Simulation summary

| Crystal | Space group | Case | Theory | Remark | Result |
|---|---|---|---|---|---|
| Zn2NiSc3(010) | Cmmm, no. 65 | 6.9 Å thin film | r²SCAN | - | DOS within ~0.2 eV of EF 1.111 states/eV per atom |
| HfScN(11-20) | P3m1, no. 156 | 8.0 Å thin film | r2SCAN+SOC | - | DOS within ~0.2 eV of EF 0.775 states/eV per atom |
| CuSrP | P-6m2, no. 187 | - | HSE | - | DOS within ~0.2 eV of EF 0.072 states/eV per atom |
| NbPt2 | I4/mmm | - | HSE | - | DOS within ~0.2 eV of EF 0.354 states/eV per atom; mean carrier speed at the Fermi energy 5.904 10⁵ m/s |
| BiNiIn | F-43m, no. 216 | - | HSE | - | DOS within ~0.2 eV of EF 0.323 states/eV per atom; mean carrier speed at the Fermi energy 9.913 10⁵ m/s |
| Zn9CaSr2(100) | C2/m, no. 12 | 9.0 Å thin film | r2SCAN+SOC | doubtful | DOS within ~0.2 eV of EF 0.508 states/eV per atom |
| Ag4Au3(010) | Immm, no. 71 | 10.2 Å thin film | HSE | - | DOS within ~0.2 eV of EF 0.236 states/eV per atom |
| Au2Zr3Hf(110) | P4mm, no. 99 | 6.9 Å thin film | HSE | - | DOS within ~0.2 eV of EF 1.066 states/eV per atom |
| ZnAgAu6Ba2(010) | C2/m, no. 12 | 13.8 Å thin film | HSE | - | DOS within ~0.2 eV of EF 0.264 states/eV per atom |
| Nb2WMo4 | Fmm2 | (100) surface, 6.3 Å film | GGA-PBEsol | - | DOS within ~0.2 eV of EF 1.175 states/eV per atom |
| Co3Mo | Pmmn, no. 59 | - | GGA-PBEsol | - | DOS within ~0.2 eV of EF 0.918 states/eV per atom; spin polarization near EF -9.95 %; largest local spin magnetic moment μ_spin 0.672 Bohr magnetons |
| Pd8Mn | I4/mmm, no. 139 | - | WC | - | DOS within ~0.2 eV of EF 1.344 states/eV per atom; spin polarization near EF 11.67 %; largest local spin magnetic moment μ_spin 3.794 Bohr magnetons |